DFT results

Task: estimate the PET-OMat-S+D3(BJ) (machine-learned potential) result for cadmium telluride (CdTe) (under uniaxial strain of -1% in the [111] direction).
Answer: average lattice thermal conductivity at 300 K 4.918 W/m-K, lattice thermal conductivity κ<sub>⊥</sub> (normal to c) at 300 K 4.926 W/m-K, κ<sub>L</sub>,c(300 K) 4.901 W/m-K and isotropic average of the lattice thermal conductivity tensor at 300 K in the absence of isotopic disorder 5.023 W/m-K
When unstrained CdTe (F-43m) is measured, the thermal conductivity is 6 W/(m K) (298 K, approximate value) and the thermal conductivity is 0.06 W/(cm K) (300 K). When unstrained CdTe (sphalerite, F-43m) is measured, the thermal conductivity is 5.85 W/(m K) (300 K).